Simulation summary

compound & functional & remark & d(F_ads–Rh_surf), shortest [Å] & max. Rh-C bond length (adsorbate) [Å] & adsorbate C–C bond length [Å] & max. Rh-F bond length (adsorbate) [Å] \\
\hline
Rh(C2H4)F5/Rh(111) & rev-vdW-DF2 & some starts fell apart, so it may be short-lived & 2.04 & 2.15 & 1.39 & 2.07 \\